## tetragonal La4PdZn (P4/mcc), (1 0 1) surface plane, 4.7 Å film
hybrid DFT (HSE06) results
remark: doubtful: it includes the strain energy of another functional's geometry
surface energy σ: 0.70 J/m2

## orthorhombic NiS2 (Pnnm), (1 0 0) surface plane, 13.6 Å film
r2SCAN+rVV10 results
surface energy σ: 0.88 J/m2

## trigonal Pb5CdS6 (P-3m1), (10-10) surface plane, 3.6 Å film
PET-MAD-S 1.6 (machine-learned potential) results
surface energy σ: 0.45 J/m2

## wurtzite AlP (P6_3mc), (11-20) surface plane, 3.9 Å film
DFT (LDA) results
remark: doubtful: it includes the strain energy of another functional's geometry
surface energy σ: 0.86 J/m2

## TlBr (P63/mmc), (11-20) surface, 11.2 Å film
hybrid DFT (HSE06) results
surface energy σ: 0.11 J/m2

## tetragonal Ta5Mo4Ni (P4/mmm), (1 1 0) surface plane, 4.5 Å film
BEEF-vdW results
remark: doubtful: it includes the strain energy of another functional's geometry
surface energy σ: 2.69 J/m2

## hexagonal Ca3NiIn3Ge2 (P-62m), (10-10) surface plane, 12.6 Å film
PET-OMat-S (machine-learned potential) results
surface energy σ: 0.77 J/m2

## ilmenite-type CaSnO3, (10-11) surface plane, 9.1 Å film
DFT (LDA) results
remark: doubtful: it includes the strain energy of another functional's geometry
surface energy σ: 1.56 J/m2

## orthorhombic Ta2NbC3 (Cmcm), (0 0 1) surface plane, 4.4 Å film
MACE-MPA-0 (machine-learned potential) results
surface energy σ: 1.89 J/m2

## EuFe2P2 (I4/mmm), (101) surface, 3.5 Å film
DFT (r2SCAN) results
surface energy σ: 1.20 J/m2

## tetragonal IrPdZnSn (I-4m2), (1 0 0) surface plane, 12.4 Å film
r2SCAN+SOC results
remark: doubtful: it includes the strain energy of another functional's geometry
surface energy σ: 1.22 J/m2

## rhombohedral AuInSn2 (R3m), (11-20) surface plane, 6.5 Å film
DFT (r2SCAN) results
surface energy σ: 0.39 J/m2

## orthorhombic Ti3IrO (Cmcm), (1 1 0) surface plane, 8.6 Å film
hybrid DFT (HSE06) results
remark: doubtful: it includes the strain energy of another functional's geometry
surface energy σ: 2.24 J/m2

## monoclinic Cd2HgSe2Te (Cm), (0 1 0) surface plane, 11.0 Å film
PET-OMat-S (machine-learned potential) results
surface energy σ: 0.19 J/m2

## Mg2SeTe (P4/mmm), (110) surface, 11.4 Å film
HSEsol results
remark: doubtful: it includes the strain energy of another functional's geometry
surface energy σ: 0.26 J/m2

## orthorhombic BaSn2O3 (Imma), (1 0 0) surface plane, 9.2 Å film
DFT (PBEsol) results
surface energy σ: 0.71 J/m2